First-principles data

Compound	Space group	System	Method	Remark	Result	experiment
Hf2O3Se	P4/nmm	-	r2SCAN+rVV10	-	bulk modulus 164 GPa	-
Na2Si7As6	C2/m	-	r2SCAN+rVV10	-	shear modulus 16 GPa; Young's modulus 42 GPa	-
GeSiB5	C2	-	r2SCAN	-	density 3.41 g/cm³; energy above competing phases 40 meV/atom; cohesive energy 5.61 eV/atom	-
ordered Ba0.5Sr0.5Si2	Pnma	-	r2SCAN+rVV10	-	volume 27.1 Å³/atom	-
Ba3Tb2O6	P4_2/mnm	-	r2SCAN	-	bulk modulus 87 GPa	-
Ru2TaO6	P4_2/mnm	-	r2SCAN	-	volume 11.0 Å³/atom	-
Mg3In2O6	C2/m	-	r2SCAN	-	formation energy -2.37 eV/atom	-
Pd18P23S13	P1	-	r2SCAN	-	formation energy -0.47 eV/atom	-
NaTa(BO3)2	R-3	-	r2SCAN	-	density 4.88 g/cm³; energy above competing phases 20 meV/atom; cohesive energy 6.58 eV/atom	-
Au7Zn	I4/mmm	(0 0 1)-oriented surface	r2SCAN	-	surface energy 0.98 J/m2	-
cubic Mg2Si	-	-	r2SCAN	-	density 2.00 g/cm³; energy above competing phases -85 meV/atom; cohesive energy 2.90 eV/atom	density = 1.99 g/cm³ (cubic, 298 K)
Ca15Zn4BeO20	P1	-	r2SCANh	-	computed band gap 4.50 eV	-
BiCuO2	P2_1/m	-	HSE06	-	computed band gap 2.10 eV	-
Zr2AsN2	P-3m1	-	r2SCAN	-	density 6.08 g/cm³; energy above competing phases 58 meV/atom; cohesive energy 6.27 eV/atom; states at Fermi level 0.27 per eV per atom	-
Ba6Cu4Sc3InO10Se4	Amm2	-	r2SCAN	-	formation energy -2.45 eV/atom	-
ordered Hf0.5Zr1.5N	P-3m1	-	r2SCAN	the magnetic order is undecided	largest atomic moment 0.06 μB; magnetisation 0.09 T; size of the spin polarisation at Fermi level 20 %	-